1. SmRh3C [R-3m]: r2SCAN near-Fermi-level density of states (DOS, window half-width ≈ 0.4 eV) 1.121 states/eV per atom, spin polarization P close to the Fermi level 73.03 %, max. atomic spin moment ms 5.328 μ_B
2. Cu4In3Sn [Pmm2], Ga substituting for In (site 2 of 3), 1 in 12: HSE06 near-Fermi-level density of states (DOS, window half-width ≈ 0.4 eV) 0.255 states/eV per atom